Within TASK, silicon on the aluminum site near the interface of a-Al$_2$O$_3$ on a-SiO$_2$ (z = 0.1 Å into a-Al$_2$O$_3$ (z = 0 at interface 2), bonding neighbors: 4 O) (remark: one site in one model; a metastable level in HSE06; the same calculation in HSE06 missed its lab check) is found to have an E(+1/0) − E$_V$, with E$_V$ of amorphous Al$_2$O$_3$ of 5.10 eV.